Q: What does PBE0-D3(BJ)//ωB97X-D3(BJ) give for an intermediate of the gas-phase ligand exchange WF6 + Al(N(CH3)2)3 → W(N(CH3)2)F5 + Al(N(CH3)2)2F (S = 0, new bonds formed and old bonds not yet broken) (remark: not checked against measurements)?
A: The enthalpy relative to the separated reactants at 298 K is -110.6 kJ mol⁻¹.

Q: What does PW6B95-D3(BJ)//ωB97X-D3(BJ) give for an intermediate of the gas-phase ligand exchange Cu(iPr-amd) + Al(CH3)2Cl → CuCl + Al(iPr-amd)(CH3)2 (singlet, with both the old and the new bonds; iPr-amd: N,N'-diisopropylacetamidinate) (remark: not checked against measurements)?
A: The enthalpy relative to the separated reactants at 298 K is -247.5 kJ mol⁻¹.

Task: estimate the ωB97M-V//ωB97X-D3(BJ) result for the product-side complex on the gas-phase pathway from WF6 + SiH(NH2)3 to WHF5 + SiF(NH2)3 (singlet; second reactant: a molecular model of a hydride on nitride; surface modeled: silicon nitride) (remark: not checked against measurements).
Answer: enthalpy relative to the separated reactants at 298 K -96.9 kJ mol⁻¹

Q: What does r²SCAN-D4//ωB97X-D3(BJ) give for the complex of In(C2H5)(CH3)2 with Al(C2H5)2(CH3) formed when In(CH3)3 and Al(C2H5)3 exchange ligands in the gas phase (2S+1 = 1) (remark: not checked against measurements)?
A: The enthalpy relative to the separated reactants at 298 K is -74.5 kJ mol⁻¹.

Q: What does r²SCAN-D4//ωB97X-D3(BJ) give for the reactant complex for gas-phase oxidative addition of SiH2Cl2 to W(CO)5 to give WH(SiHCl2)(CO)5 (2S+1 = 1) (remark: not checked against measurements)?
A: The enthalpy relative to the separated reactants at 298 K is -64.9 kJ mol⁻¹.

Task: estimate the PBE0-D3(BJ)//ωB97X-D3(BJ) result for the complex formed between HfI4 and Si(NH2)4 in the gas phase before they react to yield Hf(NH2)I3 and SiI(NH2)3 (singlet; second reactant: a molecular model of an amino group; surface modeled: silicon nitride) (remark: not checked against measurements).
Answer: enthalpy relative to the separated reactants at 298 K -162.6 kJ mol⁻¹

Q: What does PBE0-D3(BJ)//ωB97X-D3(BJ) give for the entrance-channel complex of the gas-phase Ta(CH3)3Cl2 + Si2H6 → Ta(SiH3)(CH3)3Cl + SiH3Cl silylation (2S+1 = 1) (remark: not checked against measurements)?
A: The enthalpy relative to the separated reactants at 298 K is -9.3 kJ mol⁻¹.

Task: estimate the PW6B95-D3(BJ)//ωB97X-D3(BJ) result for the reactant complex of the gas-phase reaction Hf(CH3)2Cp2 + Si(OH)(CH3)(OSiH3)2 → Hf(OSi(CH3)(OSiH3)2)(CH3)2Cp + CpH (singlet; second reactant: a molecular model of a silanol beside a methyl; surface modeled: a low-k organosilicate) (remark: not checked against measurements).
Answer: enthalpy relative to the separated reactants at 298 K -30.7 kJ mol⁻¹

Q: What does ωB97M-V//ωB97X-D3(BJ) give for the reactant complex of the gas-phase protolysis Al(CH3)3 + CH3OH → Al(CH3O)(CH3)2 + CH4 (singlet) (remark: not checked against measurements)?
A: The enthalpy relative to the separated reactants at 298 K is -79.3 kJ mol⁻¹.

Q: What does PBE0-D3(BJ)//ωB97X-D3(BJ) give for an intermediate of the gas-phase reaction Ru(C2H5)Cp(CO)2 + cyclo[CH2SiH2CH2SiH2] → Ru(CH2SiH2CH2SiH2CH2CH3)Cp(CO)2 (singlet, whose only reacting bonds are the old Ru-C and the new Ru-C; second reactant: a molecular model of a carbosilane ring of two Si; surface modeled: a low-k organosilicate) (remark: not checked against measurements)?
A: The enthalpy relative to the separated reactants at 298 K is 158.1 kJ mol⁻¹.

Q: What does PW6B95-D3(BJ)//ωB97X-D3(BJ) give for the reactant complex of the gas-phase reaction MoH2Cp2 + C6H5OH → MoH(OC6H5)Cp2 + H2 (singlet; second reactant: a molecular model of a phenolic hydroxyl; surface modeled: an oxidised carbon mask, or a resist) (remark: not checked against measurements)?
A: The enthalpy relative to the separated reactants at 298 K is -35.4 kJ mol⁻¹.

Task: estimate the r²SCAN-D4//ωB97X-D3(BJ) result for the reactant complex of the gas-phase ligand exchange MoH2Cp2 + Zn(C2H5)2 → MoH(C2H5)Cp2 + ZnH(C2H5) (2S+1 = 1) (remark: not checked against measurements).
Answer: enthalpy relative to the separated reactants at 298 K -41.3 kJ mol⁻¹